InGaZnO₄ in the amorphous phase, O atom (bonded to 1 Ga and 2 Zn; 3.62 Å from the defect) at interstitial H (charge -1; as a hydroxyl; nearest metals In at 2.6 Å, Zn at 2.6 Å, Ga at 2.7 Å, Ga at 2.8 Å and In at 3.0 Å)
functional: HSE06 on r2SCAN geometries
remark: such values missed their lab check; a learned potential made the glass; metals trap two of the electrons, and in HSE06 such forms are almost never as stable as charge +1; includes a lasting rearrangement of the glass; the sign means little, as η is near 1
quadrupole coupling C_Q of ¹⁷O: -3.49 MHz